Computed values

## magnesium lead fluoride (Mg2PbF6) in P-31m
GLLB-SC results
remark: doubtful
electron effective mass: 1.11 m_e

## cadmium mercury zinc telluride (Cd2HgZnTe4) in Cm, +1.5% shear deformation between [001] and [010]
GGA-PBEsol results
remark: doubtful: the gap is so narrow that the bands may be inverted
electron effective mass: 0.03 m_e

## thallium manganese fluoride (Tl2MnF4) in I4/mmm
LDA+U results
electron effective mass: 0.45 m_e

## magnesium cadmium tin sulfide (Mg4CdSnS6) in P2/m
TASK results
electron effective mass: 0.39 m_e

## C2HgN2Te2 in C2/m
r2SCAN+D4 results
electron effective mass: 0.56 m_e

## lithium lutetium niobium oxide (LiLu2NbO6) in P21/c, under biaxial strain of +0.8% in the (010) plane
r2SCAN+SOC results
electron effective mass: 1.40 m_e

## In4Ga2Se5S in P3m1, -1.2% uniaxial strain along [1-100]
rev-vdW-DF2 results
electron effective mass: 0.07 m_e

## Ag2Bi2ZrO4Se2 in I4/mmm, +1.5% biaxial strain in the (001) plane
r²SCAN results
electron effective mass: 0.23 m_e

## orthorhombic inverse perovskite Sr3SiO, +4.5% shear deformation between [010] and [001]
r²SCAN results
electron effective mass: 0.19 m_e

## C2N4O4S3 in C2/c
r2SCAN+D3(BJ) results
electron effective mass: 3.04 m_e

## beryllium manganese oxide (BeMnO2) in I-42d
GGA-PBEsol results
remark: not the ground state
electron effective mass: 0.35 m_e

## InF3 (indium fluoride) in R-3c, under biaxial strain of -3% in the (0001) plane
GGA-PBEsol results
electron effective mass: 0.49 m_e

## Ba3ZnAs2O in P4/mmm
mTASK results
electron effective mass: 0.64 m_e

## PH4Br in P4/nmm
HSE06+D3 results
electron effective mass: 0.46 m_e

## BiSbSe2Te in R-3m
mBEEF results
electron effective mass: 0.15 m_e

## NiTe2O6F2 in P-3
N12 results
electron effective mass: 0.64 m_e

## ThOF2 (thorium oxyfluoride) in Pmmn
mTASK results
remark: doubtful
electron effective mass: 3.86 m_e

## SnO2 (tin dioxide) in I4/m
r²SCAN results
electron effective mass: 0.31 m_e
lab value: SnO2 (P42/mnm): electron mass = 0.3 m_e (density-of-states)

## ilmenite-type LiNbO3 in R-3, +2.25% uniaxial strain along [1-100], other dimensions held
mBEEF results
remark: doubtful
electron effective mass: 2.32 m_e

## GaAlBP3 in Imm2, keeping the InAlBP3 lattice
rSCAN results
electron effective mass: 0.37 m_e

## C10H4Br2N4S4 in P21/c, at 2 GPa
LDA results
electron effective mass: 1.55 m_e

## aluminum niobium vanadium oxide (Al2NbVO8) in Pmma
r²SCAN results
remark: doubtful
electron effective mass: 3.91 m_e

## LiNGeO in R-3
mBJ results
electron effective mass: 0.93 m_e

## C10H6Te2 in P-1
r2SCAN+D3(BJ) results
remark: doubtful: the cell isn't fully relaxed
electron effective mass: 1.71 m_e

## GaSbAl4N2P4 in Cm
r²SCAN results
electron effective mass: 0.35 m_e

## lanthanum tin iodide (La2SnI2) in R-3m
optPBE-vdW results
electron effective mass: 0.44 m_e

## Pb3Sn2Se2Te3 in C2/m
HSE06 results
remark: doubtful
electron effective mass: 0.13 m_e

## C4H6Cl10Ge4 in P-1
r2SCAN+D3(BJ) results
remark: doubtful
electron effective mass: 1.81 m_e

## Na3SiTe3 in C2/m
HLE17 results
remark: doubtful
electron effective mass: 0.52 m_e

## LaZnNb2O7Cl in P4/mmm
GGA-PBEsol results
electron effective mass: 0.49 m_e

## PNO in Cc
r²SCAN results
electron effective mass: 1.02 m_e

## C8H12N4 in P-1, +1.2% uniaxial strain along [001]
r2SCAN+D3(BJ) results
electron effective mass: 3.85 m_e